At the r²SCAN level, In₃AlP₃As (space group Amm2, #38) (-2.4% biaxial strain in the (010) plane) shows a static εr of 12.
According to LDA, In₂GaP₃ (space group Cmc2₁, #36) has a harmonic average of the effective mass of holes over crystal directions of 0.138 m_e.